At the PBEsol+DMFT level, a neutral Ni vacancy (next to 4 Al, 5 Co and 3 Ni) in Co2Ni3Al2 (C2/m) (28-atom cell) shows a largest paramagnetic-state d-shell local moment at long times of 0.720 Bohr magnetons and a largest instantaneous d-shell moment m_inst of 1.546 Bohr magnetons.

According to PET-OMat-S (machine-learned potential), an In atom occupying a Ge lattice site (site 2 of 2) in ordered Sn0.5Ge0.5Te (Pm) (1 in 8) has a substitution energy of -0.44 eV.

At the DFT (r2SCAN) level, a Sn atom occupying a Sb lattice site (site 2 of 3) in lanthanum gold antimonide La2AuSb4 (P-4m2) (12.5% Sn) (remark: doubtful: differences from other cells or methods may come from unequal k-meshes, smearings or other settings) shows an a-axis lattice constant of 4.501 Å, a c of 10.10 Å, an average of the 8 shortest interatomic distances from the doping site of 3.325 Å and a relative change in mean atomic volume of -0.070 %.

According to hybrid DFT (HSE06), the (110) surface plane of Pb4SnSeTe4 (I4mm) (12.7 Å film) has an average nearest-neighbor distance of 2.994 Å, a vertical distance between the film's topmost and bottommost nuclei of 9.850 Å and a min. internuclear distance of 2.826 Å.

At the DFT (r2SCAN) level, the manganese iron germanide MnFeGe (Pnma) shows a calculated bandgap energy of 0.00 eV.

At the DFT (r2SCAN) level, a Pb atom occupying a Sb lattice site in In3SbS6 (P21/m) (1 in 4) shows an a-axis lattice constant of 10.89 Å, a length of lattice vector b of 3.863 Å, a c of 12.60 Å, an average of the 7 shortest interatomic distances from the doping site of 2.978 Å and a relative change in mean atomic volume of -0.011 %.

At the HSE12s level, the (010) surface plane of silver cadmium indium selenide AgCdInSe3 (Cm) (8.5 Å film) shows a calculated direct band gap of 2.066 eV.

According to DFT (r2SCAN), Ni3AlTe4 (I-42m) has a near-Fermi-level density of states (DOS, window half-width ≈ 0.4 eV) of 0.812 states/eV per atom.

According to DFT (r2SCAN), the Ag-In compound Ag8In3 (C2/m) has an average bond length from In to its 12 closest atoms of 2.973 Å.

According to DFT (LDA), a Te atom occupying a Mg lattice site (12-fold site) in magnesium boride MgB7 (C2/m) (1 in 8) (remark: doubtful) has a calculated occupied-unoccupied gap of 0.052 eV.

At the DFT (r2SCAN) level, the (11-20) surface of ScInAl2N4 (P3m1) (5.0 Å film) shows a γ_surf of 1.71 J m⁻².

According to HISS, an In atom occupying a Sn lattice site in calcium tin phosphide Ca4SnP (P4/mmm) (1 in 4) has a near-Fermi-level density of states (DOS, window half-width ≈ 0.4 eV) of 0.297 states/eV per atom.